Simulation summary

1. 4H-SiC(0001) with a single hydrogen atom chemisorbed on each first-layer Si atom, etch step (*C)3Si• + CCl4(g) → (*C)3SiCl + CCl3(g) (the dangling bond taking Cl from CCl4), cell area 0.98 nm²: rev-vdW-DF2//r²SCAN+rVV10 (remark: not checked against measurements; on the hexagonally stacked one of this polytype's two terraces) reaction energy (from the separated reactants to the separated products) -1.80 eV, reaction energy (from the separated reactants to the adsorbed products, before desorption) -2.08 eV, desorption energy of the gaseous product 0.27 eV
2. boron in place of silicon close to where SiO<sub>2</sub> meets the polar surfaces of the 4H polytype of SiC, in the 4H-SiC, 3.7 Å away from interface 1 with SiO<sub>2</sub>, Si face (0001): HSE06 (remark: one site in one model; this method missed its lab check) transition level above valence band of 4H-SiC (0/-1) 0.37 eV
3. amorphous mixed oxide of indium, gallium and zinc in the atomic proportions 5:1:3, O atom (neighbours In at 2.05 Å (which has 5 O), Zn at 2.05 Å (4 O), Zn at 2.06 Å (4 O), In at 2.16 Å (5 O); 2.5 Å from the defect) at an O vacancy (charge +2; the missing O was bonded to 2 In and 2 Zn; nearest metals In at 2.3 Å, In at 2.5 Å, Zn at 2.5 Å, Zn at 2.7 Å and Zn at 2.8 Å): r²SCAN with half a core hole (remark: such values missed their lab check; a learned potential made the glass; includes a lasting rearrangement of the glass) shift of the onset of the O K-edge absorption (relative to the same atom without the defect) 0.43 eV, shift of the centroid of the O K-edge absorption (relative to the same atom without the defect) -0.24 eV
4. splitting of GeH<sub>3</sub>-SiH<sub>3</sub> (model cluster for SiGe) at its Ge–Si bond by the HF<sub>2</sub>⁻ anion together with the NH<sub>4</sub>⁺ cation in aqueous medium, with 3 extra waters treated explicitly, 1 mol L⁻¹ preassembled etchant, direct pathway involving no adduct: ωB97M-V/SMD//B3LYP-D4 (remark: this method missed its lab check; ωB97M-V's barriers for Ge and SiGe are far above those from measured etch rates) gas-phase electronic part of the Gibbs energy barrier at 25 °C 134.1 kJ/mol, continuum solvation part of the Gibbs energy barrier at 25 °C -11.6 kJ/mol, zero-point part of the Gibbs energy barrier at 25 °C -5.1 kJ/mol, thermal enthalpy part of the Gibbs energy barrier at 25 °C 3.7 kJ/mol, entropic (-TΔS) part of the Gibbs energy barrier at 25 °C 40.3 kJ/mol
5. amorphous phase of GeS<sub>2</sub>, one Ne atom, static geometry at the minimum-energy site of one simulation cell, centre 3.36 Å from the closest atom of the guest-free glass, closest contact Ne···Ge = 3.40 Å: r²SCAN+rVV10 (remark: a learned potential made the glass) harmonic wavenumber of the guest with the glass held still (highest mode) 70 cm-1, harmonic wavenumber of the guest with the glass held still (2nd highest mode) 60 cm-1, harmonic wavenumber of the guest with the glass held still (3rd highest mode) 40 cm-1
6. hydroxylated monoclinic HfO2(001), with 7.6 bridging OH per nm², Hf atom (in C7H11HfN; bonded to N and 5 C, and to 3 O of the surface) of the adsorbed product of the step O-H* + O-Hf(C5H5)(NMe2)2* → (O)2Hf(C5H5)(NMe2)* + HNMe2 (earlier: HfCp(NMe2)3 binds at O-H and loses NMe2 as HNMe2), coverage 0.95 per nm²: HSE06 ΔSCF on r²SCAN+rVV10 geometries (remark: not checked against measurements; the product may have lower forms; less sure for a transition metal in a compound) core-level Hf 4f7/2 binding-energy shift (relative to Hf bonded to 3 N and 5 C in gaseous HfCp(NMe2)3) 0.94 eV
7. low-cristobalite SiO<sub>2</sub>(101) carrying 4.9 single (Q³) SiOH groups per 100 Å², reaction Al-O-H* + GaMe3 → Al-O-GaMe2* + CH4 (next cycle's ligand exchange; following O-H* + AlMe3 → O-AlMe2* + CH4 and then O-AlMe2* + H2O → O-AlMe(OH)* + CH4 and then O-AlMe(OH)* + H2O → O-Al(OH)2* + CH4; the grafted Al is bonded to one O and one OH of the surface), cell area 1.63 nm²: RPBE//r²SCAN+rVV10 (remark: r2SCAN+rVV10 missed its lab check on barriers; the reference surface relaxed to a lower form; the starting fragment isn't quite the equation's) activation barrier (from the adsorbed state) 0.31 eV, transition-state energy (relative to the separated reactants) 0.10 eV, reverse barrier (from the adsorbed products) 1.55 eV
8. WO3 (P21/c), Ir on W's site: r²SCAN with HSE06 band edges (remark: such peaks were too low in GaN) emission peak if radiative (hole capture at charge -1) 1.20 eV